Calculated properties

r²SCAN with the RPA's correction predicts that a neutral vacant Li site (Va_{Li}) in alpha-LiMgP has an energy of a vacancy of Li with the RPA's correction of 2.68 eV.